{"compound": "triclinic C12H8O4", "space_group": "No. 2", "method": "r2SCAN+rVV10", "enthalpy of formation [eV atom⁻¹]": -0.34}
{"compound": "triclinic C7H11ClN2O2S", "space_group": "No. 2", "method": "r2SCAN+rVV10", "nearest-neighbour H–N distance [Å]": 1.07, "nearest-neighbour C–H distance [Å]": 1.08, "nearest-neighbour C–N distance [Å]": 1.32, "nearest-neighbour C–O distance [Å]": 1.32, "nearest-neighbour C–S distance [Å]": 1.73, "nearest-neighbour H–Cl distance [Å]": 1.90}
{"compound": "Ni2Rh", "space_group": "P21/m", "method": "DFT (r2SCAN)", "ρ × λ (worst axis) [×10⁻¹⁶ Ω m²]": 8.69, "transport spin polarization [%]": 6}
{"compound": "orthorhombic Tl5PS4F2", "space_group": "No. 38", "method": "r2SCAN+rVV10 shifted to the HSE06 gap", "calculated excess of the optical onset over the energy gap [eV]": 0.29, "threshold energy for direct absorption of 10 per micrometer [eV]": 2.86, "α_direct at λ = 589 nm [per μm]": 0.00, "ideal solar cell efficiency for a 0.5 μm thick absorber with direct absorption only [%]": 11.0}